Computed values

[r²SCAN] Ba3V6O17(O2) (space group P1), neutral V vacancy, V-rich: ΔEf = 10.81 eV
[r2SCAN+rVV10] Al2GeTe2 (space group P-3m1), V_{Te}× center, Te-rich limit: ΔEf = 3.19 eV
[r²SCAN] Pt2PdSi (space group Pnma), neutral Pd vacancy, Pd-rich: ΔEf = 1.09 eV
[r2SCAN+U] LiBiNi30O32 (space group P4/mmm), V_{Ni}× center, Ni-rich limit: ΔEf = 1.41 eV
[r²SCAN] La2MgZrO6 (space group P21/c), V_{O}× center, O-rich limit: ΔEf = 6.87 eV
[r2SCAN+rVV10] CsLu2CuTeSe3 (space group Cmcm), V_{Te}× center, Te-rich limit: ΔEf = 4.64 eV
[r2SCAN+rVV10] La4YAu2Bi (space group P212121), neutral Bi vacancy, Bi-rich: ΔEf = 3.19 eV
[r²SCAN] InTi3N2 (space group P63/mmc), V_{In}× center, In-rich limit: ΔEf = 1.70 eV
[r²SCAN] Ni2Pd4GaSi5 (space group P21), neutral Ni vacancy, Ni-rich: ΔEf = 1.86 eV
[r²SCAN] Li2B3C2N (space group Cmcm), V_{N}× center, N-rich limit: ΔEf = 6.13 eV
[r²SCAN] CuScW2O8 (space group C2/c), neutral O vacancy, O-rich: ΔEf = 4.85 eV
[r2SCAN+D4] WS (tungsten monosulfide) (space group P63/m), V_{S}× center, S-rich limit: ΔEf = 2.97 eV
[r²SCAN] Hf2V4Al3C3 (space group C2/c), neutral C vacancy, C-rich: ΔEf = 2.57 eV
[PBEsol] Pb4PtIr3O14 (space group R-3m), neutral O vacancy, O-rich: ΔEf = 0.32 eV
[r2SCAN+rVV10] Ag2CdSiTe3Se (space group Cm), neutral Se vacancy, Se-rich: ΔEf = 2.10 eV
[r²SCAN] CoPt2Cu (space group R-3m), V_{Co}× center, Co-rich limit: ΔEf = 0.72 eV